Al2PAs (space group R3m) was studied in PBE+SOC, where its theoretical bandgap equals 1.28 eV. In experiments on CdTe (F-43m), the band gap is 1.44 eV (β, 300 K). Within PW91, cadmium telluride (CdTe) is found to have a theoretical bandgap of 0.61 eV. Within GGA-PBE, a nanosheet of zinc dichloride (ZnCl2) is found to have a theoretical bandgap of 4.44 eV. Within r2SCAN meta-GGA, ZrGe2SiO8 (space group Pmmm, no. 47) is found to have a theoretical bandgap of 1.91 eV. In the lab, unstrained ZnS (phase not stated) shows a band gap of 3.6 eV (bulk). Within r2SCAN meta-GGA, ZnS (space group P3m1) (+2.4% uniaxial strain along [1-100], other dimensions held) is found to have a theoretical bandgap of 2.58 eV. lithium monoarsenide (LiAs) (space group P4/mmm, no. 123) was studied in PW91, where its theoretical bandgap equals 0.00 eV. MoW2Si6 (space group C222, no. 21) (at 2.5 GPa) was studied in GGA-PBEsol, where its theoretical bandgap equals 0.00 eV. alpha-bismuth fluoride was studied in GW (G0W0@PBE), where its theoretical bandgap equals 5.57 eV.